Computed values

Within PBEsol, Tl2PdCl6 [Fm-3m] is found to have a formation energy from the elements of -0.77 eV per atom.

Within r2SCAN, platinum at the iridium position (Pt_Ir) in L12 Ir3Ta (1 out of 24) is found to have a substitution energy E_sub of 0.07 eV.

A neutral Hf vacancy in HfCo2P2 [P-3m1] (30-atom cell, from the pure elements) was studied in r2SCAN, where its formation energy E_f equals 3.42 eV.

Within HISS, CdPb2S2Se [P1] is found to have a theoretical E_gap of 1.70 eV.